alpha-Al2O3 (R-3c), interstitial Pt, net spin 0 μB at charge 0 and 1 μB at charge -1, in a metastable form at charge 0 by DD-r2SCAN (remark: one charge is never the lowest (negative U); from an extrapolated curve; such values missed their lab check) => relaxation energy in charge state -1, from the equilibrium geometry of charge state 0 2.65 eV
gallium mononitride, pair made of substitutional S on the N site and the H interstitial, total magnetization (μB): 0 for q = +2, 1 for q = +1 by HISS (remark: one charge is never the lowest (negative U); the pair isn't bound at some charges; such values missed their lab check) => relaxation energy in charge state +2, from the equilibrium geometry of charge state +1 1.02 eV, Huang–Rhys factor S for relaxation in charge state +2 from the geometry of charge state +1 28, effective phonon energy ħΩ in charge state +2, along the +2/+1 configuration coordinate 33 meV, effective phonon energy ħΩ in charge state +1, along the +2/+1 configuration coordinate 36 meV, spectral width of the emission at T = 0 K (h⁺ capture, initial q = +1) 0.47 eV
α-quartz SiO2 (P3221), Mg on Si's site next to P on Si's site, net spin 1 μB at charge +2 and 0 μB at charge +1 by HSE (remark: it has rearranged away from the named sites; such values missed their lab check) => relaxation energy in charge state +2, from the equilibrium geometry of charge state +1 1.35 eV, Huang–Rhys factor S for relaxation in charge state +2 from the geometry of charge state +1 37, effective phonon energy ħΩ in charge state +2, along the +2/+1 configuration coordinate 30 meV, relaxation energy in charge state +1, from the equilibrium geometry of charge state +2 1.67 eV, Huang–Rhys factor S for relaxation in charge state +1 from the geometry of charge state +2 42, effective phonon energy ħΩ in charge state +1, along the +2/+1 configuration coordinate 34 meV
β-gallium sesquioxide, pair made of substitutional N on the O site and the H interstitial, O site with 3 Ga ligands, mean bond length 1.87 Å, net spin moment 1 μB when the charge is +1 and 0 μB when it is 0, metastable geometry at charge 0 by DD-r2SCAN (remark: one charge is never the lowest (negative U); such values missed their lab check) => relaxation energy in charge state +1, from the equilibrium geometry of charge state 0 1.15 eV, Huang–Rhys factor S for relaxation in charge state +1 from the geometry of charge state 0 24, effective phonon energy ħΩ in charge state +1, along the +1/0 configuration coordinate 42 meV, relaxation energy in charge state 0, from the equilibrium geometry of charge state +1 1.18 eV, Huang–Rhys factor S for relaxation in charge state 0 from the geometry of charge state +1 24, effective phonon energy ħΩ in charge state 0, along the +1/0 configuration coordinate 44 meV
indium gallium zinc oxide (P2/m, monoclinic), pair made of substitutional Mg on the Zn site and the In vacancy, with an ordered cation distribution, In sublattice site surrounded by 6 O at 2.19 Å on average, net spin moment 2 μB when the charge is -1 and 1 μB when it is -2 by HISS (remark: the same atoms are lower as another defect; such values missed their lab check) => relaxation energy in charge state -1, from the equilibrium geometry of charge state -2 1.27 eV, Huang–Rhys factor S for relaxation in charge state -1 from the geometry of charge state -2 40, effective phonon energy ħΩ in charge state -1, along the -1/-2 configuration coordinate 28 meV, relaxation energy in charge state -2, from the equilibrium geometry of charge state -1 1.38 eV, Huang–Rhys factor S for relaxation in charge state -2 from the geometry of charge state -1 37, effective phonon energy ħΩ in charge state -2, along the -1/-2 configuration coordinate 33 meV
3C-SiC (F-43m), Pt on Si's site, net spin 1 μB at charge +1 and 2 μB at charge 0 by HISS (remark: the spin is unsure; such values missed their lab check) => relaxation energy in charge state +1, from the equilibrium geometry of charge state 0 0.29 eV, Huang–Rhys factor S for relaxation in charge state +1 from the geometry of charge state 0 4.3, effective phonon energy ħΩ in charge state +1, along the +1/0 configuration coordinate 58 meV, relaxation energy in charge state 0, from the equilibrium geometry of charge state +1 0.33 eV, Huang–Rhys factor S for relaxation in charge state 0 from the geometry of charge state +1 4.7, effective phonon energy ħΩ in charge state 0, along the +1/0 configuration coordinate 61 meV
monoclinic hafnium(IV) oxide (P21/c, monoclinic), pair made of substitutional F on the O site and substitutional Lu on the Hf site, on O bonded to 3 Hf at 2.08 Å on average, magnetization 1 μB per cell at charge +1 and 0 μB per cell at charge 0 by DD-r2SCAN (remark: from an extrapolated curve; such values missed their lab check) => relaxation energy in charge state +1, from the equilibrium geometry of charge state 0 1.23 eV, Huang–Rhys factor S for relaxation in charge state +1 from the geometry of charge state 0 40
beta-trisilicon tetranitride, pair made of substitutional C on the Si site and substitutional Hf on the Si site, total magnetization (μB): 0 for q = 0, 1 for q = -1 by r²SCAN (remark: such values missed their lab check) => relaxation energy in charge state 0, from the equilibrium geometry of charge state -1 1.00 eV, Huang–Rhys factor S for relaxation in charge state 0 from the geometry of charge state -1 18, effective phonon energy ħΩ in charge state 0, along the 0/-1 configuration coordinate 49 meV, relaxation energy in charge state -1, from the equilibrium geometry of charge state 0 0.75 eV, Huang–Rhys factor S for relaxation in charge state -1 from the geometry of charge state 0 15, effective phonon energy ħΩ in charge state -1, along the 0/-1 configuration coordinate 42 meV
elemental silicon, pair made of S at a substitutional site and the F interstitial, total magnetization (μB): 0 for q = +1, 1 for q = 0 by HSE (remark: it has rearranged away from the named sites; depends on the cell's size; such values missed their lab check) => relaxation energy in charge state +1, from the equilibrium geometry of charge state 0 0.02 eV, Huang–Rhys factor S for relaxation in charge state +1 from the geometry of charge state 0 0.46, effective phonon energy ħΩ in charge state +1, along the +1/0 configuration coordinate 33 meV, relaxation energy in charge state 0, from the equilibrium geometry of charge state +1 0.01 eV, Huang–Rhys factor S for relaxation in charge state 0 from the geometry of charge state +1 0.44, effective phonon energy ħΩ in charge state 0, along the +1/0 configuration coordinate 32 meV
bixbyite diindium trioxide, indium–oxygen divacancy, on In bonded to 6 O at 2.19 Å on average, magnetization 1 μB per cell at charge +2 and 0 μB per cell at charge +1 by HISS (remark: one charge is never the lowest (negative U); such values missed their lab check) => relaxation energy in charge state +2, from the equilibrium geometry of charge state +1 1.60 eV, Huang–Rhys factor S for relaxation in charge state +2 from the geometry of charge state +1 45, effective phonon energy ħΩ in charge state +2, along the +2/+1 configuration coordinate 33 meV, relaxation energy in charge state +1, from the equilibrium geometry of charge state +2 1.61 eV, Huang–Rhys factor S for relaxation in charge state +1 from the geometry of charge state +2 47, effective phonon energy ħΩ in charge state +1, along the +2/+1 configuration coordinate 32 meV
cadmium(II) telluride, substitutional Os on the Cd site, total magnetization (μB): 1 for q = +1, 2 for q = 0 by HSE (remark: the spin is unsure; such values missed their lab check) => relaxation energy in charge state +1, from the equilibrium geometry of charge state 0 0.26 eV, Huang–Rhys factor S for relaxation in charge state +1 from the geometry of charge state 0 29, effective phonon energy ħΩ in charge state +1, along the +1/0 configuration coordinate 8 meV, relaxation energy in charge state 0, from the equilibrium geometry of charge state +1 0.26 eV, Huang–Rhys factor S for relaxation in charge state 0 from the geometry of charge state +1 29, effective phonon energy ħΩ in charge state 0, along the +1/0 configuration coordinate 8 meV
aluminium nitride, pair made of substitutional Zn on the Al site and the N vacancy, total magnetization (μB): 1 for q = -1, 0 for q = -2 by r²SCAN (remark: a lower electronic state was found; one charge would lose its carrier to a band; such values missed their lab check) => relaxation energy in charge state -1, from the equilibrium geometry of charge state -2 0.79 eV, Huang–Rhys factor S for relaxation in charge state -1 from the geometry of charge state -2 16, effective phonon energy ħΩ in charge state -1, along the -1/-2 configuration coordinate 41 meV, relaxation energy in charge state -2, from the equilibrium geometry of charge state -1 0.74 eV, Huang–Rhys factor S for relaxation in charge state -2 from the geometry of charge state -1 15, effective phonon energy ħΩ in charge state -2, along the -1/-2 configuration coordinate 42 meV
zinc-blende GeSi (F-43m), Pd on Ge's site by r2SCAN with HSE06 band edges (remark: unreliable, as a larger cell changes the relaxation energy greatly) => relaxation energy E_rel (hole capture, initial charge -1) 0.14 eV
zinc monoxide, pair made of substitutional N on the O site and the Zn vacancy, total magnetization (μB): 2 for q = -1, 1 for q = -2 by DD-r2SCAN (remark: one charge is never the lowest (negative U); such values missed their lab check) => relaxation energy in charge state -1, from the equilibrium geometry of charge state -2 0.76 eV, Huang–Rhys factor S for relaxation in charge state -1 from the geometry of charge state -2 26, effective phonon energy ħΩ in charge state -1, along the -1/-2 configuration coordinate 24 meV, relaxation energy in charge state -2, from the equilibrium geometry of charge state -1 1.05 eV, Huang–Rhys factor S for relaxation in charge state -2 from the geometry of charge state -1 28, effective phonon energy ħΩ in charge state -2, along the -1/-2 configuration coordinate 34 meV
Si2N2O (Cmc21), Ge on Si's site, net spin 1 μB at charge -1 and 0 μB at charge -2 by HISS (remark: one charge is never the lowest (negative U); it has rearranged away from the named sites; the same atoms are lower as another defect; such values missed their lab check) => relaxation energy in charge state -1, from the equilibrium geometry of charge state -2 2.37 eV, relaxation energy in charge state -2, from the equilibrium geometry of charge state -1 2.21 eV